| crystal | case | method | r‡(C–C), breaking bond [Å] | TS imaginary mode frequency with a frozen slab (absolute value) [cm^-1] | net QTAIM charge on the adsorbate in the transition state [e] | change in forward activation energy on including zero-point energy [eV] |
|---|---|---|---|---|---|---|
| reaction star-C4* → CCC* + C* on Al/Ni-terminated NiAl(110) | star-C4: three bare carbon atoms around a fourth | rev-vdW-DF2 | 2.05 | 552 | -3.58 | -0.05 |